First-principles data

[r²SCAN+SOC] BRh₆Sc₂ (Fm3̄m), (111) surface, film thickness 9.1 Å: density of states within about 0.2 eV of the Fermi energy = 0.891 states/eV per atom
[vdW-DF3-opt2] AuCuPt₄ (P4/mmm), (110) surface, film thickness 9.8 Å: density of states within about 0.2 eV of the Fermi energy = 1.256 states/eV per atom
[HSE06] Al₅Cu₄Rh (P4/m), (110) surface, film thickness 13.9 Å (remark: doubtful): density of states within about 0.2 eV of the Fermi energy = 0.246 states/eV per atom
[r²SCAN+SOC] Y3Cu2Zn4 (C2/m): density of states within about 0.2 eV of the Fermi energy = 0.750 states/eV per atom
[HSE06] Au₂ScSi (Cmcm): density of states within about 0.2 eV of the Fermi energy = 0.279 states/eV per atom
[r²SCAN] Ga₂Rh₂Y, (100) slab, ~8 Å thick, indexed on the ordered crystal's axes, outermost Ga replaced by Ge: density of states within about 0.2 eV of the Fermi energy = 0.611 states/eV per atom
[MGGAC] In₆Mg₅Sr, (010) slab, ~7 Å slab cut parallel to {110} of the tetragonal parent structure, with Ga occupying the outermost In sites (remark: doubtful): density of states within about 0.2 eV of the Fermi energy = 0.514 states/eV per atom
[HSEsol] HfTe (P6̄m2), (112̄0) surface, film thickness 9.2 Å: density of states within about 0.2 eV of the Fermi energy = 0.390 states/eV per atom
[r²SCAN] Mg2RuSn (P63/mmc), (0001) surface, 8.6 Å film: density of states within about 0.2 eV of the Fermi energy = 0.577 states/eV per atom
[GGA-PBEsol] Ta5Mn4Fe (P4/mmm) (remark: doubtful): density of states within about 0.2 eV of the Fermi energy = 0.389 states/eV per atom
[HSE06] HfNiSc (Pnma), (001) surface, film thickness 7.6 Å: density of states within about 0.2 eV of the Fermi energy = 0.554 states/eV per atom
[r²SCAN] NbRu₄Ti₃ (P4/mmm), (110) surface, film thickness 8.7 Å: density of states within about 0.2 eV of the Fermi energy = 0.640 states/eV per atom
[GGA-PBEsol] NbRh₂Zn (I4/mmm), (100) surface, film thickness 8.1 Å: density of states within about 0.2 eV of the Fermi energy = 0.846 states/eV per atom
[HSE06] Ir₂RuW₃ (P4/mmm), (101) surface, film thickness 8.0 Å: density of states within about 0.2 eV of the Fermi energy = 0.708 states/eV per atom
[GGA-PBEsol] PdNi4 (I4/m), (110) surface, 8.0 Å film: density of states within about 0.2 eV of the Fermi energy = 1.746 states/eV per atom, spin polarization ratio near the Fermi energy = -78.25 %, highest spin magnetic moment among all atomic sites = 0.806 μB
[HSE06] Cr₂V₃W₃, (010) slab, ~8 Å slab cut parallel to {110} of the tetragonal parent structure, with Ta occupying the outermost V sites (remark: doubtful): density of states within about 0.2 eV of the Fermi energy = 0.588 states/eV per atom